{"compound": "ScIn2S4", "space_group": "Imma", "system": "neutral Sc-on-In antisite (4-fold site), 28-atom cell, from the pure elements", "method": "r2SCAN+SOC", "energy of formation [eV]": -2.88}
{"compound": "Ta2GaC MAX phase", "space_group": "P6_3/mmc", "system": "substitutional Bi impurity at the Ta site (BiTa), 1 in 16", "method": "HSE06", "density of states N(E) averaged over approximately EF ± 0.4 eV [states/eV per atom]": 0.281}
{"compound": "ScNi2Ga intermetallic", "space_group": "Fm-3m", "system": "substitutional Hf impurity at the Sc site (HfSc), 1 in 8", "method": "WC", "density of states N(E) averaged over approximately EF ± 0.4 eV [states/eV per atom]": 0.651}
{"compound": "Pt3PdSe8", "system": "neutral Pt-on-Pd antisite in a sheet, 48-atom cell, from the pure elements", "method": "LDA", "remark": "doubtful: it includes the strain energy of another functional's geometry", "energy of formation [eV]": -0.38}
{"compound": "Ta5Mo2 intermetallic", "space_group": "R-3m", "system": "(0001) surface, 6.5 Å film", "method": "EAM (force field)", "surface energy γ [J/m²]": 2.78}
{"compound": "FePd2Ni5 intermetallic", "space_group": "Pbam", "system": "substitutional Au impurity at the Fe site (AuFe), 1 in 4", "method": "r2SCAN", "density of states N(E) averaged over approximately EF ± 0.4 eV [states/eV per atom]": 0.946, "near-EF spin polarization [%]": -69.72, "total spin magnetic moment of the cell [Bohr magnetons]": 26.86, "maximum site-projected spin moment [Bohr magnetons]": 3.236}
{"compound": "Co8ZnCdSi6", "space_group": "R3", "method": "TM", "density of states N(E) averaged over approximately EF ± 0.4 eV [states/eV per atom]": 0.516, "near-EF spin polarization [%]": -24.77, "maximum site-projected spin moment [Bohr magnetons]": 0.615}
{"compound": "Cd2Zn5Te7 (cadmium zinc telluride)", "space_group": "R3m", "system": "neutral Te monovacancy (VTe) (site 4 of 7), 42-atom cell", "method": "r2SCAN", "average displacement of first-nearest-neighbor atoms away from the defect site [Å]": -0.422, "largest displacement magnitude among host-lattice atoms [Å]": 0.709}